Simulation summary

PBEsol run on Cu3SeSCl2 (C2) finished: ΔE_f = -0.20 eV atom⁻¹
r2SCAN run on Zr5Ti2N7 (I4/mmm) finished: ΔE_f = -1.90 eV atom⁻¹
WC run on ordered Mg0.5Hg0.5Te (Pmn2_1) (remark: doubtful: it includes the strain energy of another functional's geometry) finished: ΔE_f = -0.47 eV atom⁻¹
LDA run on ZrNbV4Ir2 (Pm) (remark: doubtful: it includes the strain energy of another functional's geometry) finished: ΔE_f = -0.37 eV atom⁻¹